Calculations on ordered Zr0.5Ti0.5H2 (C2/m) ((001)-plane biaxial strain: -1%) with GGA-PBE yield a longest distance from Zr to its first shell of neighbours of 2.096 Å and a strain normal to the (001) plane of 1.484 %.